DFT-r2SCAN run on Sr2CuInO3S [P4/nmm], (100) surface, ending in Sr2CuInO3S over Sr2CuInO3S finished: outer atoms move out from slab middle (Cu) = -0.58 Å, outer atoms move out from slab middle (In) = 0.04 Å, outer atoms move out from slab middle (S) = -0.01 Å
DFT-r2SCAN run on D019 YAl3 [P63/mmc], (0001) surface, ending in YAl3 over YAl3 finished: outer atoms move out from slab middle (Y) = -0.07 Å, outer atoms move out from slab middle (Al) = 0.06 Å
r2SCAN+rVV10 run on tetragonal BaSe3(0 0 1) slab [P-421m], terminated by 2 Se over Se finished: outer atoms move out from slab middle (Se) = -0.10 Å
DFT-r2SCAN run on NiAs-type NbS [P63/mmc], (0001) surface, ending in half a plane of S over Nb finished: outer atoms move out from slab middle (S) = -0.12 Å
DFT-r2SCAN run on hexagonal LaNiP(10-10) slab [P63/mmc], terminated by a half-occupied layer of La over NiP finished: outer atoms move out from slab middle (La) = -0.26 Å
DFT-r2SCAN run on tetragonal DyCrO4(1 0 1) slab [I41/amd], terminated by Dy over O finished: outer atoms move out from slab middle (Dy) = -0.39 Å
DFT-r2SCAN run on orthorhombic Pd3Te2(1 0 0) slab [Cmcm], terminated by Pd3Te2 over Pd3Te2 finished: outer atoms move out from slab middle (Pd) = -0.46 Å
DFT-r2SCAN run on orthorhombic YGe(2 1 0) slab [Pnma], terminated by Ge over Y finished: outer atoms move out from slab middle (Ge) = 0.05 Å
DFT-r2SCAN run on LaPt2B2C [I4/mmm], (101) surface, ending in half a plane of La over Pt finished: outer atoms move out from slab middle (La) = -0.18 Å
r2SCAN+rVV10 run on trigonal BaMg2Bi2(10-10) slab [P-3m1], terminated by a half-occupied layer of Ba over MgBi finished: outer atoms move out from slab middle (Ba) = -0.19 Å
DFT-r2SCAN run on BaC4O4 [I4/mcm], (100) surface, ending in 2 O over 2 C finished: outer atoms move out from slab middle (O) = -0.13 Å
DFT-r2SCAN run on orthorhombic Sr3Al2Si2(0 1 3) slab [Immm], terminated by Sr over Al finished: outer atoms move out from slab middle (Sr) = -0.24 Å